| formula | space group | functional | formation energy per atom [eV/atom] |
|---|---|---|---|
| Pt₈YLaB₂ | P6/mmm, #191 | r²SCAN | -0.90 |
| HfZn₂O₄ | P4₃22, #95 | r²SCAN | -2.49 |